Within HSE06+D3, Cu2NiWS5 [P2_1/m, No. 11] is found to have a formation energy per atom of -0.46 eV per atom.
Within r2SCAN+U, Rb3LiMn2ScF11 [C2/m, No. 12] is found to have a formation energy per atom of -3.32 eV per atom.
Within r2SCAN+rVV10, Li2IrTeSe5 [P2_1/m, No. 11] is found to have a formation energy per atom of -0.60 eV per atom.
Within r2SCAN+rVV10, W3SiN5 [P-3, No. 147] is found to have a formation energy per atom of -0.81 eV per atom.